Simulation summary

[r2SCAN+rVV10] EuHgGeSe4 (Ama2): ΔEf = -0.9 eV/atom
[r²SCAN] MoVW14 (Cmmm, no. 65): ΔEf = 0.0 eV/atom
[r²SCAN] AgAu3Sn2 (Cmcm, no. 63): ΔEf = -0.1 eV/atom
[r²SCAN] B4DyMo (Pbam, no. 55): ΔEf = -0.7 eV/atom
[r²SCAN] HfLa4N5 (I4, no. 79): ΔEf = -1.6 eV/atom
[r2SCAN+U] Li2NiRhO4 (P2/m): ΔEf = -1.6 eV/atom
[r²SCAN] Ca3Fr4H10 (I4/mmm, no. 139): ΔEf = -0.4 eV/atom
[r²SCAN] Bi5O12Os2 (C2/m, no. 12): ΔEf = -1.2 eV/atom